Calculated properties

Within PBEsol on HSE06 geometries, W on Hf's site in HfO2 (Pca21) (charge -1, spin 3/2, about C1 symmetry, nucleus: Hf with 7 O at 2.04 to 2.23 Å, 3.41 Å from the atom with the most spin) (remark: the electron may be partly the host's own) is found to have a net unpaired spin inside the atomic Voronoi polyhedron of 0.013 electrons.

A pair made of N substituting for O and F substituting for O in cubic yttrium(III) oxide (charge -1, spin 1/2, about C1 symmetry, nucleus: Y with 5 O at 2.22 to 2.35 Å and 1 F at 2.43 Å, 4.02 Å from the atom with the most spin) was studied in r2SCAN on HSE06 geometries (remark: this charge is never the stable one), where its net unpaired spin inside the atomic Voronoi polyhedron equals 0.130 electrons.

A pair made of a vacancy on the Ga sublattice and Te substituting for P in GaP (gallium(III) phosphide) (charge +1, spin 3/2, about C3v symmetry, nucleus: Te with 3 Ga at 2.68 Å, part of the defect, 3.52 Å from the atom with the most spin) was studied in r2SCAN on HSE06 geometries (remark: the ground state is unsure), where its net unpaired spin inside the atomic Voronoi polyhedron equals 0.154 electrons.

A pair made of a vacancy on the Ga sublattice and Sn substituting for Ga in GaAs (gallium(III) arsenide) (charge 0, spin 1, about Cs symmetry, nucleus: Ga with 4 As at 2.44 to 2.47 Å, 4.58 Å from the atom with the most spin, mean of 2 alike) was studied in PBEsol on HSE06 geometries (remark: probably depends on the cell's size), where its net unpaired spin inside the atomic Voronoi polyhedron equals 0.010 electrons.

Hg substituting for Sn in tetragonal rutile stannic oxide (charge -1, spin 1/2, about C2h symmetry, nucleus: Sn with 6 O at 1.97 to 2.08 Å, 3.22 Å from the atom with the most spin, mean of 2 alike) was studied in DD-PBE0 on HSE06 geometries, where its net unpaired spin inside the atomic Voronoi polyhedron equals -0.001 electrons.

Within PBEsol on HSE06 geometries, a pair made of an interstitial Mn atom and substitutional Ga in Si (silicon) (charge 0, spin 2, about Cs symmetry, nucleus: Si with 4 Si at 2.33 to 2.42 Å and 1 Mn at 2.49 Å, 2.49 Å from the atom with the most spin, mean of 2 alike) is found to have a net unpaired spin inside the atomic Voronoi polyhedron of 0.074 electrons.

A pair made of Si substituting for Al and Si substituting for Al in alpha-aluminium oxide (R-3c) (charge +1, spin 1/2, about C1 symmetry, nucleus: Si with 3 O at 1.70 to 1.73 Å, part of the defect and with the most spin) was studied in DD-PBE0 on HSE06 geometries (remark: this charge is never the stable one), where its net unpaired spin inside the atomic Voronoi polyhedron equals 0.522 electrons.

Within r2SCAN on HSE06 geometries, P on Si's site next to a vacancy of O in HfSiO4 (I41/amd) (charge 0, spin 1/2, about Cs symmetry, nucleus: Si with 4 O at 1.62 to 1.63 Å, 3.59 Å from the atom with the most spin) (remark: this charge is never the stable one) is found to have a net unpaired spin inside the atomic Voronoi polyhedron of 0.009 electrons.

A pair made of a vacancy on the Ga sublattice and Mn substituting for Ga in GaN (gallium(III) nitride) (charge +1, spin 2, about C1 symmetry, nucleus: Mn with 4 N at 1.68 to 1.86 Å, part of the defect and with the most spin) was studied in DD-PBE0 on HSE06 geometries (remark: a state with opposed spins is lower; the ground state is unsure), where its net unpaired spin inside the atomic Voronoi polyhedron equals 2.039 electrons.

Rh substituting for Si in 4H-silicon carbide (4H polytype, charge 0, spin 1/2, on the hexagonal site of Si, about Cs symmetry, nucleus: Si with 4 C at 1.84 to 1.89 Å, 3.12 Å from the atom with the most spin, mean of 2 alike) was studied in HSE06 hybrid DFT, where its net unpaired spin inside the atomic Voronoi polyhedron equals 0.011 electrons, its local s-channel spin population (PAW-sphere projection) equals -0.001 electrons, its PAW-sphere p spin population of the atom equals -0.002 electrons and its integrated d spin density inside the atomic PAW sphere equals 0.005 electrons.

A pair made of a N interstitial and Hf substituting for Al in AlN (aluminum nitride) (charge +1, spin 1/2, about C1 symmetry, nucleus: Hf with 6 N at 2.02 to 2.68 Å, part of the defect, 2.05 Å from the atom with the most spin) was studied in PBEsol on HSE06 geometries, where its net unpaired spin inside the atomic Voronoi polyhedron equals -0.005 electrons.

Within HSE06 hybrid DFT, Si on N's site next to Ti on Si's site in beta-Si3N4 (P63/m) (charge +3, spin 1, on the N site with 3 Si at a mean 1.74 Å, about Cs symmetry, nucleus: Si with 4 N at 1.72 to 1.80 Å, 3.67 Å from the atom with the most spin, mean of 2 alike) is found to have a net unpaired spin inside the atomic Voronoi polyhedron of 0.001 electrons, a local s-channel spin population (PAW-sphere projection) of 0.001 electrons and a PAW-sphere p spin population of the atom of 0.001 electrons.